First-principles data

Q: What does LAK on r2SCAN geometries give for an O atom (bonded to 4 In; 3.95 Å from the defect) at interstitial H (charge -1; as H on metal; nearest metals In at 1.9 Å, In at 1.9 Å, Zn at 2.3 Å, In at 2.7 Å and Ga at 3.3 Å) in amorphous mixed oxide of indium, gallium and zinc in the atomic proportions 3:2:1 (remark: such values missed their lab check; a learned potential made the glass; usually not the lowest form at this charge)?
A: The oxygen-17 quadrupolar coupling C_Q is 1.11 MHz.

Task: estimate the r2SCAN meta-GGA result for an O atom (bonded to 1 In and 2 Zn at 1.90 to 2.12 Å) in amorphous mixed oxide of indium, gallium and zinc in the atomic proportions 2:1:3 (undefected host, quenched structure no. 6) (remark: such values missed their lab check; a learned potential made the glass).
Answer: oxygen-17 quadrupolar coupling C_Q 3.79 MHz and EFG asymmetry parameter η 0.35

Task: estimate the r2SCAN meta-GGA result for an O atom (bonded to 1 Ga and 2 Zn; 3.21 Å from the defect) at an O vacancy with one H 3.5 Å away (charge -1; as H on metal; the missing O was bonded to 2 Ga and 1 Zn; the metals nearest to the vacant site are Ga at 1.3 Å, Ga at 1.8 Å, Zn at 2.1 Å, Ga at 3.2 Å and Ga at 3.5 Å) in amorphous GaZnO_x (Ga/Zn = 2/1) (remark: such values missed their lab check; a learned potential made the glass; metals trap two of the electrons).
Answer: oxygen-17 quadrupolar coupling C_Q 5.02 MHz and EFG asymmetry parameter η 0.30

Q: What does r2SCAN meta-GGA give for an O atom (bonded to 2 In and 2 Zn; 3.22 Å from the defect) at an O vacancy (charge +2; the missing O was bonded to 2 In and 2 Zn; nearest metals Zn at 2.3 Å, In at 2.3 Å, In at 2.3 Å, Zn at 2.8 Å and Zn at 3.2 Å) in amorphous In-Ga-Zn oxide (In:Ga:Zn = 1:1:2) (remark: such values missed their lab check; a learned potential made the glass)?
A: The oxygen-17 quadrupolar coupling C_Q is 1.80 MHz and the EFG asymmetry parameter η is 0.59.

Q: What does HSE06 on r2SCAN geometries give for an O atom (bonded to 1 In, 2 Ga and 1 Zn; to 1 In and 2 Ga without the defect; 2.62 Å from the defect) at interstitial H (charge -1; as H on metal; nearest metals Ga at 1.7 Å, Zn at 1.8 Å, Ga at 2.7 Å, Ga at 3.1 Å and In at 3.2 Å) in amorphous mixed oxide of indium, gallium and zinc in the atomic proportions 2:3:1 (remark: such values missed their lab check; a learned potential made the glass; usually not the lowest form at this charge)?
A: The oxygen-17 quadrupolar coupling C_Q is 4.42 MHz.

Q: What does HSE06 on r2SCAN geometries give for an O atom (bonded to 4 Zn; 3.45 Å from the defect) at an O vacancy (charge +2; the missing O was bonded to 1 Ga and 2 Zn; nearest metals Zn at 2.0 Å, Zn at 2.7 Å, Ga at 2.7 Å, Zn at 2.8 Å and Zn at 3.0 Å) in amorphous Ga-Zn oxide (Ga:Zn = 1:5) (remark: such values missed their lab check; a learned potential made the glass; includes a lasting rearrangement of the glass)?
A: The oxygen-17 quadrupolar coupling C_Q is 2.12 MHz.

Task: estimate the HSE06 on r2SCAN geometries result for an O atom (bonded to 4 In; 3.97 Å from the defect) at an O vacancy with one H 2.3 Å away (charge -1; as H on metal; the missing O was bonded to 1 In and 3 Zn; the metals nearest to the vacant site are In at 1.9 Å, Zn at 2.0 Å, Zn at 2.2 Å, Zn at 2.2 Å and In at 3.0 Å) in amorphous InZnO_x (In/Zn = 1/1) (remark: such values missed their lab check; a learned potential made the glass; it may ionize in a larger cell; metals trap two of the electrons, and in HSE06 such forms are almost never as stable as charge +1).
Answer: oxygen-17 quadrupolar coupling C_Q 2.48 MHz

Task: estimate the r2SCAN meta-GGA result for an O atom (bonded to 3 Ga; 1.78 Å from the defect) at an O vacancy (charge +2; the missing O was bonded to 3 Ga; nearest metals Ga at 1.9 Å, Ga at 2.1 Å, Ga at 2.4 Å, Ga at 3.3 Å and Ga at 3.3 Å) in amorphous mixed oxide of indium, gallium and zinc in the atomic proportions 1:3:2 (remark: such values missed their lab check; a learned potential made the glass; includes a lasting rearrangement of the glass).
Answer: oxygen-17 quadrupolar coupling C_Q 5.99 MHz and EFG asymmetry parameter η 0.03